{"compound": "c-elemental silicon", "system": "substitutional Se impurity adjacent to a substitutional Sb impurity, charge 0, spin 1/2, about C3v symmetry, nucleus: Si with 3 Si at 2.33 to 2.34 Å and 1 Se at 2.42 Å, with the most spin, mean of 3 alike", "method": "PBEsol on HSE06 geometries", "remark": "probably depends on the cell's size; the isotropic part lacks core polarization", "isotropic ²⁹Si hyperfine coupling a [MHz]": -13.1, "axial ²⁹Si hyperfine coupling b (A∥ = a + 2b) [MHz]": -8.53}
{"compound": "monoclinic HfO2", "space_group": "P21/c", "system": "S on O's site next to Si on Hf's site, charge +1, spin 1/2, on the O site with 4 Hf at a mean 2.20 Å, about C1 symmetry, nucleus: Si with 4 O at 1.66 to 1.83 Å and 1 S at 2.18 Å, part of the defect, 2.18 Å from the atom with the most spin", "method": "PBEsol on HSE06 geometries", "remark": "this charge is never the stable one; the isotropic part lacks core polarization", "isotropic ²⁹Si hyperfine coupling a [MHz]": 6.32, "axial ²⁹Si hyperfine coupling b (A∥ = a + 2b) [MHz]": 0.33}
{"compound": "4H-carborundum", "system": "Ir interstitial, 4H polytype, charge +2, spin 1/2, about Cs symmetry, nucleus: Si with 4 C at 1.87 to 1.88 Å, 3.76 Å from the atom with the most spin", "method": "r2SCAN on HSE06 geometries", "remark": "this charge is never the stable one; sensitive to the k-mesh; the isotropic part lacks core polarization", "isotropic ²⁹Si hyperfine coupling a [MHz]": -24.6, "axial ²⁹Si hyperfine coupling b (A∥ = a + 2b) [MHz]": -2.51}
{"compound": "beta-trisilicon tetranitride", "system": "Mg at the Si position adjacent to Hf at the Si position, charge -1, spin 1/2, about Cs symmetry, nucleus: Si with 4 N at 1.64 to 1.77 Å, 3.43 Å from the atom with the most spin, mean of 2 alike", "method": "HSE", "remark": "the isotropic part lacks core polarization", "isotropic ²⁹Si hyperfine coupling a [MHz]": 3.61, "axial ²⁹Si hyperfine coupling b (A∥ = a + 2b) [MHz]": -0.49}
{"compound": "zinc-blende SiGe", "space_group": "#216", "system": "F interstitial adjacent to B at the Ge position, an ordered alloy, charge -1, spin 1/2, about Cs symmetry, nucleus: Si with 4 Ge at 2.39 to 2.40 Å, 5.51 Å from the atom with the most spin", "method": "HSE", "remark": "this charge is never the stable one; probably depends on the cell's size; the isotropic part lacks core polarization", "isotropic ²⁹Si hyperfine coupling a [MHz]": -48.4, "axial ²⁹Si hyperfine coupling b (A∥ = a + 2b) [MHz]": -3.25}